Simulation summary

DFT-r2SCAN run on Ag on In2AsP(110) finished: specific interface energy γi = 0.72 J/m²
r2SCAN with HSE06 band edges run on Hf₅Ge₃ in contact with AlGaN₂(0001) (remark: this method failed its lab check) finished: electron Schottky barrier = 0.83 eV, hole Schottky barrier = 3.35 eV
DFT-r2SCAN run on largely disordered Cd3Ru on amorphous ZrO2 with 7 O/nm² between them (remark: a learned potential made the glass; this method failed its lab check) finished: effective metal work function = 4.746 eV
r2SCAN+rVV10 run on Bi₂Se₃O₁₀(100) grown on Si₃Ge(110) [diamond structure (100)] finished: work of separation = 1.84 J/m², minimum interfacial distance = 1.57 angstrom, interfacial dipole = 2.68 eV
r2SCAN+rVV10 run on TiRe(111) grown on WO₃(001) finished: minimum interfacial distance = 2.01 angstrom, interfacial dipole = -2.31 eV
r2SCAN+rVV10 with HSE06 band edges run on YZn(110) deposited on AlInAs₂(100) [zincblende (110)] (remark: this method failed a lab check: a barrier's change between two metals on one substrate) finished: electron Schottky barrier = 0.38 eV, hole Schottky barrier = 1.02 eV
DFT-r2SCAN run on interface between largely disordered Nb₃Ba and a-ZrO₂ (remark: a learned potential made the glass; this method failed its lab check) finished: effective metal work function = 3.591 eV
r2SCAN+rVV10 with HSE06 band edges run on ZnSiAs₂(100)/BeTe(100) interface, coincidence cell 2 (remark: not checked against measurements) finished: VBO (ZnSiAs₂ − BeTe) = -0.12 eV, CBO (ZnSiAs₂ − BeTe) = -0.81 eV